According to RPBE//rev-vdW-DF2, the loss of one O atom from adsorbed HCOO to the Ru(10-11) surface, leaving HCO* and O* (remark: not checked against measurements) has a reaction energy with each species adsorbed separately of -0.29 eV.
According to RPBE//rev-vdW-DF2, the reaction Mo((CH3)3CN)(N(CH3)2)2* → Mo(N(CH3)2)2* + (CH3)3CN* on Mo(110) (remark: this method puts whole depositions too far uphill) has a reaction energy with each species adsorbed separately of -1.13 eV.